Computed values

We ran HSE06 ΔSCF on r2SCAN+rVV10 geometries on a C atom (in C6H17HfN2Se; bonded to 3 H and C; one of 2 alike) of the adsorbed product of the step O-Hf(NEtMe)3* + H2Se → O-Hf(NEtMe)2(SeH)* + HNEtMe (earlier: Hf(NEtMe)4 binds at O-H and loses NEtMe as HNEtMe) on α-cristobalite SiO2(101) with 4.9 single silanols per nm² (coverage 0.61 per nm²) (remark: not checked against measurements; the product may have lower forms) and found that its C 1s core-level shift (CLS) relative to the C atom with 3 H and one C as nearest neighbors in the free Hf(NEtMe)4 molecule is -0.43 eV.
We ran HSE06 ΔSCF on r2SCAN+rVV10 geometries on a C atom (in C2H4O2; bonded to 2 O and C, and to Si of the surface) of reacted acetic acid (inserted into a surface Si-Si bond) on Si(100)-2×1 surface saturated with H–Si–Si–OH dimers, all oriented the same way within a row (coverage 0.85 per nm²) (remark: not checked against measurements; other products may be lower) and found that its C 1s CLS vs. the C site with 2 O and one C as bonded neighbors in gas-phase AcOH is -3.64 eV.
When a C atom (in C9H15Pt; bonded to H, 2 C and Pt, and to Ru of the surface; C-C 1.46 to 1.48 Å, C-Pt 2.42 Å, C-surface Ru 2.24 Å; one of 2 alike) of the adsorbed product of the step Pt(MeCp)Me3 → C9H15Pt* + H* (Pt(MeCp)Me3 dissociates at a C-H bond of the ring's methyl) on clean (0001) surface of ruthenium (coverage 0.99 per nm²) is calculated with RPBE ΔSCF on r2SCAN+rVV10 geometries (remark: not checked against measurements; the product may have lower forms), the core-level C 1s binding-energy shift (relative to C bonded to H, 2 C and Pt in gaseous Pt(MeCp)Me3, 1.43, 1.43 and 2.33 Å from its heavy neighbours, after adding the adsorbate-free surface's work function) is -0.37 eV.
We ran HSE06 ΔSCF on r2SCAN+rVV10 geometries on a C atom (in C9H24HfN3; bonded to 3 H and N; C-N 1.46 Å) of the adsorbed product of the step Hf(NEtMe)4 → Hf(NEtMe)3* + NEtMe* on clean monoclinic HfO2(-111) surface (coverage 0.76 per nm²) (remark: not checked against measurements; the product may have lower forms) and found that its C 1s CLS (reference: C bound to 3 H and 1 N in gas-phase TEMAHf) is -0.30 eV.